r2SCAN meta-GGA run on amorphous indium gallium zinc oxide (In:Ga:Zn = 1:4:1 in atomic ratio) with interstitial hydrogen, charge -1, as a hydroxyl whose O is bonded to Ga at 1.97 Å, Ga at 2.04 Å, Zn at 2.09 Å, with the next O 1.77 Å from H (remark: a learned potential made the glass; this method's wavenumbers just missed their lab check) finished: harmonic O–H stretch wavenumber = 3055 cm⁻¹, d(O–H) = 1.002 Å, QTAIM charge of H = 0.62 e
LAK on r2SCAN geometries run on amorphous oxide with a metal composition of In:Ga:Zn = 1:3:6, O atom (bonded to 1 In and 3 Zn; 3.21 Å from the defect) at an O vacancy (charge 0; the missing O was bonded to 4 Zn; nearest metals Zn at 1.6 Å, Zn at 1.7 Å, Zn at 1.8 Å, Zn at 1.9 Å and Zn at 2.7 Å) (remark: such values missed their lab check; a learned potential made the glass) finished: C_Q (e²qQ/h) of ¹⁷O = 2.47 MHz
RPBE run on individual Mo ad-atom on Mo(110) whose topmost layer has one in four atoms replaced by Si (remark: the same calculation in r2SCAN+rVV10 missed its lab check on metal adatoms; the added element's arrangement is assumed) finished: energy change on adsorbing an isolated atom on the surface (negative if bound) = -4.319 eV
r2SCAN+rVV10 run on otherwise hydrogen-covered silicon (110) face, band of the bend of H bonded to Ge and Si (the higher in wavenumber of 2 such; one mode per cell) at the reacting site after the step GeH3* → GeH* + H2(g) (at two bonded surface atoms (Si-GeH3 and Si-H)), 1.3 nm² cell (remark: the product may have lower forms) finished: harmonic frequency = 809 cm⁻¹, ω_harm (D in place of H) = 573 cm⁻¹
B2GP-PLYP-D3(BJ)//ωB97X-D3(BJ) run on gaseous CF3Br, name: bromotrifluoromethane (remark: not checked against measurements) finished: EA (adiabatic) = 0.87 eV, anion VDE = 3.27 eV
r2SCAN+rVV10//rev-vdW-DF2 run on the reaction Al(N(CH3)2)3F* → Al(N(CH3)2)3* + F* on Al-terminated Al3Ti(110) (remark: this method puts whole depositions too far uphill) finished: ΔE_rxn (species adsorbed separately) = -0.01 eV
r2SCAN+rVV10 run on bare GaN(11-20) surface, reaction H2O(g) → OH* + H* (dissociative adsorption; OH goes to the Ga atom and H to the N atom) at two bonded surface atoms (bare Ga and bare N), 1.14 nm² cell (remark: not checked against measurements) finished: reactant adsorption energy (negative if bound) = -1.58 eV, ΔE_rxn from the separated reactants to the product = -1.71 eV
r2SCAN meta-GGA run on 4H-silicon carbide [P6_3mc, hexagonal], nearest-neighbor N_i–N_C pair, 4H polytype, charge 0, Cs symmetry, local vibrational mode: the highest of 5, shared by the defect's N and N finished: fraction of the mode's kinetic energy on the other of the two defect N atoms = 0.51, fractional contribution of one of the defect's two nitrogen atoms to the kinetic energy of the mode = 0.47, polar angle θ of the displacement relative to c (other N of the two in the defect) = 68 deg
HSE06 + one-dimensional multiphonon theory run on Ge (germanium), nearest-neighbor V_Ge–N_Ge pair, net spin 1 μB at charge -2 and 0 μB at charge -3 (remark: depends on the cell's size; such values missed their lab check badly, and real capture can be far faster) finished: direct multiphonon electron capture cross-section at room temperature, charge state -2 = 1.3e-16 cm², direct multiphonon electron capture cross-section at 150 K, charge state -2 = 6.1e-17 cm², direct multiphonon electron capture cross-section at 450 K, charge state -2 = 1.6e-16 cm², electron trapping coefficient at room temperature via direct multiphonon emission, trap charge state -2 prior to capture = 3.3e-09 cm³/s, local Arrhenius activation energy of the electron-capture cross-section σn at about 300 K, trap charge -2 before capture = 0.02 eV
LAK on r2SCAN geometries run on amorphous oxide with a metal composition of In:Ga:Zn = 2:2:1, O atom (bonded to 2 In and 2 Zn; 3.11 Å from the defect) at interstitial H (charge -1; as a hydroxyl; nearest metals Ga at 2.4 Å, Zn at 2.6 Å, Zn at 2.6 Å, In at 2.8 Å and Ga at 2.9 Å) (remark: such values missed their lab check; a learned potential made the glass; it may ionize in a larger cell; metals trap two of the electrons, and in HSE06 such forms are almost never as stable as charge +1; the sign means little, as η is near 1) finished: C_Q (e²qQ/h) of ¹⁷O = -1.56 MHz
optB88-vdW//rev-vdW-DF2 run on N2 adsorbed on N/Ti-terminated TiN(100) (remark: the same calculation in rev-vdW-DF2 missed its lab check on binding energies) finished: adsorption free energy in the harmonic approximation at 200 °C and 10 Pa = 0.54 eV, adsorption free energy in the harmonic approximation at 300 °C and 10 Pa = 0.75 eV, adsorption free energy in the harmonic approximation at 400 °C and 10 Pa = 0.96 eV
r2SCAN+rVV10 run on free-standing (110)-cut slab of CaF₂-type CeO2 (Fm-3m) containing 3 cation planes, bare (remark: not checked against measurements; the k-mesh can miss a band edge) finished: electron affinity from the bulk CBM, averaged over both surfaces = 3.12 eV
LAK on r2SCAN geometries run on InGaZnO4 (amorphous), O atom (bonded to 2 In, 1 Ga and 1 Zn; 2.91 Å from the defect) at an O vacancy (charge 0; the missing O was bonded to 1 In, 1 Ga and 1 Zn; nearest metals Zn at 1.6 Å, Ga at 1.9 Å, In at 1.9 Å, Ga at 2.6 Å and Ga at 3.0 Å) (remark: such values missed their lab check; a learned potential made the glass) finished: C_Q (e²qQ/h) of ¹⁷O = -1.30 MHz
transition-state theory on ωB97M(2)//PBE0-D3(BJ) run on gas-phase reaction TaCl4(NMe2) → TaHCl4 + MeN=CH2 (remark: not checked against measurements; the saddle lies below the separated products) finished: log10 of the first-order rate coefficient at the high-pressure limit, in s⁻¹, at 200 °C = -7.5, log10 of the first-order rate coefficient at the high-pressure limit, in s⁻¹, at 300 °C = -3.9, log10 of the first-order rate coefficient at the high-pressure limit, in s⁻¹, at 400 °C = -1.4
r2SCAN meta-GGA run on AlN (aluminum nitride) [P6_3mc, hexagonal], threading edge dislocation (TED), Burgers vector 1/3⟨11-20⟩, line along [0001], glide plane (1-100), core structure: 5/7 ring, dipole array with cores 18 Å apart (remark: not checked against measurements) finished: lower bound of the signed atomic volume change (Voronoi, vs. bulk) at the core = -8.5 %, max[(V_Voronoi − V_bulk)/V_bulk] over core atoms = 19.1 %
LC-ωPBE-D3(BJ)/SMD//B3LYP-D4 run on Si-Ge bond breaking by H2O in the water-solvated SiH2(GeH3)-GeH3 cluster model of SiGe, 3 further explicit waters, in pure water, an alternative to the lowest path found, direct path with no adduct (remark: this method missed its lab check; rough, as a constrained structure stands in for a saddle; ωB97M-V's barriers for Ge and SiGe are far above those from measured etch rates) finished: ΔG‡(25 °C, largest rise from reactants or any earlier minimum) = 138.4 kJ mol⁻¹